DFT-r2SCAN predicts that Nb6C2ON3 in Cm (-2.4% biaxial strain in the (001) plane) has a lowest optical phonon at the zone centre (negative if imaginary) of 188.4 cm⁻¹.

DFT-r2SCAN gives HfMnAu4 in P4/mmm (at 8 GPa) a lowest optical phonon at the zone centre (negative if imaginary) of 63.28 cm⁻¹.